Simulation summary

- melt-quenched amorphous InGaZnO₄ (quench rate 270 K/ps), O atom (bonded to 1 In and 2 Ga; 2.70 Å from the defect) at an O vacancy holding one H (charge -1; as H on metal; the missing O was bonded to 2 In and 1 Ga; nearest metals In at 1.8 Å, Ga at 2.1 Å, In at 2.4 Å, In at 3.5 Å and Ga at 3.5 Å): r2SCAN (remark: not checked against measurements; a learned potential made the glass; it may ionize in a larger cell; metals trap two of the electrons, and in HSE06 such forms are almost never as stable as charge +1; without the cell's charged background, about 0.2 eV higher per unit of positive charge; with the core hole its sign may differ) initial-state O 1s binding-energy shift (relative to its element's mean in the defect-free film) 0.68 eV, initial-state O 1s binding-energy shift (relative to the same atom without the defect) -0.15 eV